WC run on NiAs-type BiRh finished: average DOS within approximately ±0.2 eV of the Fermi level = 0.654 states/eV per atom, mean Fermi speed = 6.062 10⁵ m/s
HSEsol run on LaCuO3 (R-3c) finished: average DOS within approximately ±0.2 eV of the Fermi level = 0.190 states/eV per atom
optB88-vdW run on tetragonal intermetallic Zr₅Co (P4/mmm, no. 123), sheared by +3% between the [100] and [001] axes finished: average DOS within approximately ±0.2 eV of the Fermi level = 1.142 states/eV per atom
MS-PBEl run on Nb2Ag (P4/nmm) finished: average DOS within approximately ±0.2 eV of the Fermi level = 0.796 states/eV per atom
r²SCAN run on Ba2Mn2FeCoP4 (C222) finished: average DOS within approximately ±0.2 eV of the Fermi level = 0.675 states/eV per atom
HSEsol+SOC run on trigonal titanium tantalum tungsten nitride (Ti₂TaW₂N₅) (P3m1, no. 156) finished: average DOS within approximately ±0.2 eV of the Fermi level = 0.313 states/eV per atom
rMS-RPBEl run on tetragonal intermetallic CoInSn₄ (P4/mmm, no. 123), keeping the CoAuSn₄ lattice (remark: doubtful) finished: average DOS within approximately ±0.2 eV of the Fermi level = 0.506 states/eV per atom
mBEEF run on tetragonal intermetallic MnCo₂Pt (P4/mmm, no. 123) finished: average DOS within approximately ±0.2 eV of the Fermi level = 0.466 states/eV per atom, mean Fermi speed = 5.317 10⁵ m/s, spin polarisation in the vicinity of the Fermi level = -29.89 %, maximum spin magnetic moment on a single atom = 3.846 μB